compound & symmetry & case & method & result \\
\hline
C3H20N4Se10 & Fmm2 & - & rVV10 & cell volume per atom 15.7 Å^3/atom \\
NiRuMoW & Pmm2, #25 & -1.6% uniaxial strain along [010] & DFT (LDA) & calculated band-gap energy 0.00 eV \\
pyrite-type MgSe2 & - & - & PBEsol+SOC & CBM effective mass 0.62 m_e \\
Cr3C2 & Cmcm, #63 & -1.2% uniaxial strain along [010] & optB86b-vdW & average DOS within approximately ±0.2 eV of the Fermi level 0.761 states/eV per atom \\
Pt2RhRu3 & P3m1, #156 & - & MACE-MPA-0 (machine-learned potential) & C44 13.38 GPa; polycrystalline Poisson's ratio ν (Hill average) 0.390 \\
Nb12Li7N24 & P-1, #2 & on the lattice of Li7Nb12O24 & DFT (LDA) & average DOS within approximately ±0.4 eV of the Fermi level 0.264 states/eV per atom \\
Al7Sb5As2 & R3m & -1% biaxial strain in the (0001) plane & DFT-r2SCAN & ε_⊥ (normal to the (0001) plane) 0.516 % \\
In5AgCu3 & I-4m2, #119 & - & SCAN & average DOS within approximately ±0.2 eV of the Fermi level 0.307 states/eV per atom \\